{"compound": "Na5Ba2LaO6", "space_group": "Cm", "method": "r2SCAN", "net magnetization [Bohr magnetons per atom]": 0.00}
{"compound": "ThOs2Si2 (thorium osmium silicide)", "space_group": "No. 139", "method": "r2SCAN", "net magnetization [Bohr magnetons per atom]": 0.00}
{"compound": "YTaC2 (yttrium tantalum carbide)", "space_group": "No. 62", "method": "r2SCAN", "heat of formation [eV/atom]": -0.60}
{"compound": "TlSrBr3", "space_group": "Cmcm", "method": "r2SCAN+rVV10", "net magnetization [Bohr magnetons per atom]": 0.00}
{"compound": "Ba-Pd-Ag compound Ba2PdAg", "space_group": "No. 225", "system": "(211) face", "method": "r2SCAN", "surface formation energy [J/m2]": 0.48}
{"compound": "Bi3Rh3W5O24", "space_group": "P1", "system": "Nb on W's site", "method": "the study of a defect (r2SCAN, against HSE06's band edges, with one trapped carrier's self-interaction removed)", "acceptor PL peak energy [eV]": 1.46, "classical barrier for nonradiative carrier capture [eV]": 1.25}
{"compound": "PuFeC2 (plutonium iron carbide)", "space_group": "No. 38", "system": "(111) face", "method": "RPBE", "non-dissociative N2 adsorption energy with the RPBE functional [eV]": -0.23}
{"compound": "Sc3AlH (scandium aluminum hydride)", "space_group": "No. 221", "method": "r2SCAN+rVV10", "mass density [g/cc]": 3.12, "E_coh [eV/atom]": 4.14, "N(EF) [per eV per atom]": 0.60}
{"compound": "D023 Al3Zr (114) surface", "method": "r2SCAN", "work function φ [eV]": 4.26, "experimental value": "Al3Zr (phase not stated): work function 3.31 eV (1400 K, approximate)"}
{"compound": "Cd4Ge3Se10", "space_group": "C2", "method": "r2SCAN+rVV10", "net magnetization [Bohr magnetons per atom]": 0.00}
{"compound": "Pt-Zr-Al compound Pt2ZrAl", "space_group": "No. 194", "method": "r2SCAN", "net magnetization [Bohr magnetons per atom]": 0.00}
{"compound": "Mo2O11P2", "space_group": "No. 11", "method": "HSE06", "calculated energy band gap [eV]": 3.58}
{"compound": "BaPbGaF7 (barium lead gallium fluoride)", "space_group": "No. 2", "method": "r2SCAN", "calculated minimum direct band gap [eV]": 5.36}
{"compound": "rutile MgF2", "space_group": "No. 136", "method": "TASK", "calculated TASK band gap indirectness (E_dir − Eg) [eV]": 0.00}
{"compound": "Si-doped Ge(001) with +2% applied strain in I ambient (Δμ_I = −0.03 eV)", "method": "r2SCAN", "γ [J/m2]": 0.311, "surface-clearing potential [eV]": -0.840, "average surface stress [N/m]": -0.482, "margin to a phase boundary [eV]": 0.71, "ΔE_seg [eV]": -0.117}
{"compound": "Li7Sr2CuN4 (lithium strontium copper nitride)", "space_group": "No. 44", "method": "r2SCAN", "r2SCAN electronic dielectric constant": 6.68}
{"compound": "ZrOF", "space_group": "No. 14", "method": "r2SCAN+D4", "heat of formation [eV/atom]": -3.43}
{"compound": "Li2Ca4O5 (lithium calcium oxide)", "space_group": "No. 164", "method": "r2SCAN", "heat of formation [eV/atom]": -2.87}
{"compound": "LaRh2Ge2 (lanthanum rhodium germanide)", "space_group": "No. 139", "method": "r2SCAN", "net magnetization [Bohr magnetons per atom]": 0.00}
{"compound": "HS–Si–Si(O)(O)–CH3 dimers at −0.5% strain", "method": "r2SCAN ΔSCF with a full core hole", "ΔEB(Si 2p) of the left atom [eV]": 0.74}
{"compound": "Bi2Ge6O15", "space_group": "P63/m", "method": "r2SCAN", "V/N [Å3/atom]": 15.3}
{"compound": "Y-Ru-Al compound YRuAl", "space_group": "No. 63", "method": "r2SCAN", "mass density [g/cc]": 6.55, "E_hull (compound itself excluded from the hull) [meV atom⁻¹]": 27, "E_coh [eV/atom]": 5.25, "N(EF) [per eV per atom]": 0.88}
{"compound": "NbS2Cl2", "space_group": "No. 2", "method": "HSE06", "calculated minimum direct band gap [eV]": 2.55}
{"compound": "Rb2Pd2Pt", "space_group": "C2/m", "method": "r2SCAN", "V/N [Å3/atom]": 38.8}
{"compound": "CdGaAlTe4 (cadmium gallium aluminum telluride)", "space_group": "No. 82", "method": "HSE06+D3", "calculated energy band gap [eV]": 1.66}
{"compound": "Y2Te3 (yttrium telluride)", "space_group": "No. 70", "method": "HSE06", "calculated minimum direct band gap [eV]": 1.17}
{"compound": "CaY2S3 (calcium yttrium sulfide)", "space_group": "No. 139", "method": "r2SCAN", "V/N [Å3/atom]": 21.5}
{"compound": "K2NaAlP2 (potassium sodium aluminum phosphide)", "space_group": "No. 72", "system": "site: K", "method": "r2SCAN+U ΔSCF estimate, scaled to measurement", "estimated lowest Eu²⁺ 4f→5d absorption energy [eV]": 2.58}
{"compound": "ReAlSi", "space_group": "P4/mmm", "method": "r2SCAN", "V/N [Å3/atom]": 13.4}
{"compound": "CuKrBr", "space_group": "P4/nmm", "system": "(001) surface, another cut", "method": "r2SCAN+D4", "surface formation energy [J/m2]": 0.07}
{"compound": "Y5I (yttrium iodide)", "space_group": "No. 164", "method": "r2SCAN", "V/N [Å3/atom]": 33.1}
{"compound": "Ca-Pd compound CaPd3", "space_group": "No. 221", "method": "r2SCAN", "mass density [g/cc]": 8.74, "E_coh [eV/atom]": 4.12, "N(EF) [per eV per atom]": 0.724}